{"compound": "Ba2SrCaP2O", "space_group": "Cmme", "method": "TPSS", "remark": "doubtful: it includes the strain energy of another functional's geometry", "formation energy per atom [eV atom⁻¹]": -1.72}
{"compound": "CoNiAs", "space_group": "P4/nmm", "method": "LAK", "remark": "doubtful: it includes the strain energy of another functional's geometry", "formation energy per atom [eV atom⁻¹]": -0.01}
{"compound": "Na3LiGa4C4", "space_group": "P-6m2", "method": "MS2", "formation energy per atom [eV atom⁻¹]": 0.46}
{"compound": "InMnI3", "space_group": "C2/m", "method": "rev-vdW-DF2", "formation energy per atom [eV atom⁻¹]": -0.64}
{"compound": "Lu2OIBr", "space_group": "C2/m", "method": "rev-vdW-DF2", "formation energy per atom [eV atom⁻¹]": -2.25}
{"compound": "HfCo4Al5", "space_group": "P4/mmm", "method": "HSE06", "remark": "doubtful: it includes the strain energy of another functional's geometry", "formation energy per atom [eV atom⁻¹]": -0.44}
{"compound": "Ti3TaTl2C2", "space_group": "P3m1", "method": "PET-MAD-S 1.6 (machine-learned potential)", "formation energy per atom [eV atom⁻¹]": -0.63}
{"compound": "Ir2CdGa", "space_group": "Fm-3m", "method": "TM", "formation energy per atom [eV atom⁻¹]": -0.07}
{"compound": "Ru6Al5Pb", "space_group": "Cmmm", "method": "PBEsol", "formation energy per atom [eV atom⁻¹]": -0.39}
{"compound": "LiNbRuGe", "space_group": "F-43m", "method": "PET-OMat-S+D3(BJ) (machine-learned potential)", "formation energy per atom [eV atom⁻¹]": -0.50}
{"compound": "CdPbAs2", "space_group": "Ama2", "method": "GAM", "formation energy per atom [eV atom⁻¹]": 0.11}
{"compound": "Ta3TiW2Pt2", "space_group": "I4mm", "method": "HSE06", "formation energy per atom [eV atom⁻¹]": -0.44}
{"compound": "MgHf2B6", "space_group": "P6/mmm", "method": "r2SCAN", "formation energy per atom [eV atom⁻¹]": -0.76}
{"compound": "Mn5Co3Ni6", "space_group": "Cm", "method": "PBEsol", "remark": "doubtful", "formation energy per atom [eV atom⁻¹]": 0.01}
{"compound": "Mo3Co2NiSi3", "space_group": "P3m1", "method": "AM05", "remark": "doubtful: it includes the strain energy of another functional's geometry", "formation energy per atom [eV atom⁻¹]": -0.03}
{"compound": "Zr2Ag2Tl3Sn", "space_group": "Fmmm", "method": "PBEsol", "formation energy per atom [eV atom⁻¹]": -0.15}
{"compound": "NbNi2Si", "space_group": "Fm-3m", "method": "SevenNet-0 (machine-learned potential)", "formation energy per atom [eV atom⁻¹]": -0.37}
{"compound": "LaAu", "space_group": "P63/mmc", "method": "BEEF-vdW", "formation energy per atom [eV atom⁻¹]": -0.71}
{"compound": "Sc2InSe", "space_group": "R3m", "method": "MS1", "formation energy per atom [eV atom⁻¹]": -1.00}
{"compound": "Ta2C3", "space_group": "Cmcm", "method": "r2SCAN", "formation energy per atom [eV atom⁻¹]": 0.34}
{"compound": "Ca2Pd2Zn", "space_group": "Immm", "method": "r2SCAN", "formation energy per atom [eV atom⁻¹]": -0.70}
{"compound": "Ir5Co7", "space_group": "P3m1", "method": "HSE06", "remark": "not the ground state; doubtful: it includes the strain energy of another functional's geometry", "formation energy per atom [eV atom⁻¹]": -0.04}
{"compound": "Zr2MnNi2", "space_group": "Immm", "method": "PBEsol", "formation energy per atom [eV atom⁻¹]": -0.28}
{"compound": "C10F8N2", "space_group": "P21/c", "method": "MS-PBEl", "remark": "doubtful: it includes the strain energy of another functional's geometry", "formation energy per atom [eV atom⁻¹]": -0.51}